PBEsol run on pristine Si(001)(2×1), band of the Si-C stretch of CH3 bonded to Si (mixed with the wag of SiH2 bonded to C and Ge; one mode per cell) at the reacting site after the step SiH3CH3(g) → SiH2CH3* + H* (at neighbouring atoms of two dimers in one row (bare Si and bare Ge)), 2.4 nm² cell (remark: the product may have lower forms) finished: harmonic vibrational wavenumber ν̃ = 692 cm-1